formula & symmetry & functional & E_f [eV per atom] \\
\hline
ScY2ZnN & P4/mmm, #123 & DFT-PBEsol & -0.92 \\